rev-vdW-DF2 predicts that the step Ru(acac)3* → Ru(CH3C(O)CHC(CH2)O)(acac)2* + H* on the (0001) face of ruthenium precovered by 5.7 CO adsorbates per nm² (1.59 nm² cell, acac: acetylacetonate) (remark: this method missed its lab check on clean surfaces' barriers) has an Ea from the adsorbed reactant of 0.26 eV and a ΔEa,app (covered − clean), with gas-phase reference states of 0.27 eV. TASK on r2SCAN+rVV10 geometries gives γ-InSe in space group R3m with Zn on 6.25% of its In sites, N(Zn) = 1.1×10²¹ cm⁻³ (bulk layered crystal, periodic neutral dopants, site beside 3 Se and 1 In (lower half of its layer, along z), undoped r2SCAN+rVV10 lattice, site symmetry 3m, no SOC) (remark: the same calculation in HSE06 missed its lab check; another form is close in energy, and other methods may prefer it) an increase in the optical gap ΔEg,opt (undoped host, rigid bands, equal hole density) of 0.894 eV, a rigid-band m*_opt of the dopant-free host at matched hole concentration of 0.694 m₀ and a bare plasma energy for the same number of holes in the rigid bands of the undoped host of 1.45 eV.